Crystal  Symmetry  Case  Method  Remark  Result
SiH₂Cl_ads → SiHCl_ads + H_ads on silicon-terminated CoSi₂(111)  -  -  RPBE//rev-vdW-DF2  -  activation barrier from the adsorbed reactant 0.18 eV
pyrrolidine adsorbed on α-cristobalite SiO2(101) with 4.9 single silanols per nm²  -  coverage 0.61 × 10¹⁴ cm⁻², molecular state  RPBE-D3//r²SCAN+rVV10  the same calculation in r2SCAN+rVV10 missed its lab check  adsorption energy (negative if bound) -0.97 eV
a-InGaZnO₄ (cooling rate 3 K/ps)  -  Zn atom (bonded to 4 O; 2.87 Å from the defect) at an O vacancy holding two H (charge 0; as two H on metals; the missing O was bonded to 2 In and 1 Zn; nearest metals In at 2.0 Å, In at 2.1 Å, Zn at 2.2 Å, Ga at 2.9 Å and Zn at 3.3 Å)  LAK on r²SCAN geometries  such values missed their lab check; a learned potential made the glass; the sign means little, as η is near 1  quadrupole coupling C_Q of ⁶⁷Zn 29.6 MHz
fluorinated monoclinic HfO2(-111), with 18.3 F per nm²  -  one impact of a neutral 15 eV Ar atom, incident along the normal, aimed at a point 0.1 Å from the highest atom, which is F, on a line that passes 0.08 Å from F 1.8 Å above the top and 0.69 Å from Hf at the top, slab at 0 K, at the moment of the greatest force on the projectile  r2SCAN  not checked against measurements; one trajectory, not a mean  potential energy (relative to the slab at rest and the projectile far away) 8.09 eV
wurtzite AlN  P63mc  W on Al's site, charge +3, atom: Al with 4 N at 1.86 to 2.02 Å, 3.2 Å from the defect  r²SCAN ΔSCF  such values missed their lab check, which had only other elements  core-level Al 2p binding-energy shift (relative to the perfect crystal) 1.68 eV; initial-state part of the Al 2p shift (relative to the perfect crystal) 1.71 eV; final-state (screening) part of the Al 2p shift (relative to the perfect crystal) -0.03 eV
amorphous multicomponent oxide with In, Ga and Zn cations in a mole ratio of 2:1:1  -  H atom (of a hydroxyl; nearest O at 1.007 and 1.58 Å; its O has Ga at 1.87 Å (which has 4 O), Ga at 1.94 Å (6 O)) at interstitial H (charge +1; as a hydroxyl; nearest metals Ga at 2.3 Å, In at 2.4 Å, Ga at 2.5 Å, Ga at 2.8 Å and In at 3.0 Å)  LAK on r²SCAN geometries  such values missed their lab check, which had only other elements; a learned potential made the glass  quadrupole coupling C_Q of ²H 0.167 MHz; field-gradient asymmetry η 0.13
second intermediate in the aqueous cleavage of the Si-N bond of Si(OH)3-N(SiH3)2 (a cluster model of silicon nitride) by HO2⁻ (keeping its O-O bond)  -  3 further explicit waters, etchant at 1 mol/L, associative path; at this point: adduct  ωB97M-V/SMD//B3LYP-D4  -  Si-N Wiberg bond order (bond to the leaving group) 0.39; intrinsic atomic orbital charge on the central Si 1.83 e; intrinsic atomic orbital charge on the leaving N -1.14 e
unsupported (101) nanosheet comprising 10 cationic layers of orthorhombic Pca21-Hf₀.₅Zr₀.₅O₂  -  polarization along the c axis, alternating Hf/Zr layers, bare surfaces  r²SCAN+rVV10  not checked against measurements; includes the effect of the field from its faces' net charge  excess stress per face along the cell's 5.04 Å edge (positive if tensile) -3.67 N/m; excess stress per face perpendicular to the cell's 5.04 Å edge (positive if tensile) 1.42 N/m; magnitude of the shear excess stress per face along the cell's 5.04 Å edge 0.24 N/m